Computed values

LaGeF [Cmcm] by r²SCAN → absorption of a small sphere in water (400 to 700 nm) 12 μm²/μm³, absorption of a small sphere in water (700 to 1350 nm) 3.4 μm²/μm³
PtNiCoV [Pmmm] by r²SCAN → absorption of a small sphere in water (400 to 700 nm) 7.9 μm²/μm³, absorption of a small sphere in water (700 to 1350 nm) 2.5 μm²/μm³
Au2RhMg [I4/mmm] by r²SCAN → absorption of a small sphere in water (400 to 700 nm) 18 μm²/μm³, absorption of a small sphere in water (700 to 1350 nm) 5.7 μm²/μm³
CuZrGeAs [P4/nmm] by r²SCAN → absorption of a small sphere in water (400 to 700 nm) 11 μm²/μm³, absorption of a small sphere in water (700 to 1350 nm) 4.8 μm²/μm³
SrBa2 [I4/mmm] by r²SCAN → absorption of a small sphere in water (400 to 700 nm) 56 μm²/μm³, absorption of a small sphere in water (700 to 1350 nm) 11 μm²/μm³
Ir4MnTi5 [P4/mmm] by r²SCAN → absorption of a small sphere in water (400 to 700 nm) 8.7 μm²/μm³, absorption of a small sphere in water (700 to 1350 nm) 4.0 μm²/μm³
AlRhHf4 [I422] by r²SCAN → absorption of a small sphere in water (400 to 700 nm) 17 μm²/μm³, absorption of a small sphere in water (700 to 1350 nm) 3.8 μm²/μm³
CrZrSi [I4/mmm] by r²SCAN → absorption of a small sphere in water (400 to 700 nm) 15 μm²/μm³, absorption of a small sphere in water (700 to 1350 nm) 5.0 μm²/μm³
In2Au3Sb [Cmcm] by r²SCAN → absorption of a small sphere in water (400 to 700 nm) 13 μm²/μm³, absorption of a small sphere in water (700 to 1350 nm) 2.5 μm²/μm³
Ga4Pt4Ca3 [I-43m] by r²SCAN → absorption of a small sphere in water (400 to 700 nm) 26 μm²/μm³, absorption of a small sphere in water (700 to 1350 nm) 5.6 μm²/μm³
ZnPt6Ta [P4/mmm] by r²SCAN → absorption of a small sphere in water (400 to 700 nm) 7.7 μm²/μm³, absorption of a small sphere in water (700 to 1350 nm) 2.8 μm²/μm³
La2IrCu [P21/m] by r²SCAN → absorption of a small sphere in water (400 to 700 nm) 15 μm²/μm³, absorption of a small sphere in water (700 to 1350 nm) 7.1 μm²/μm³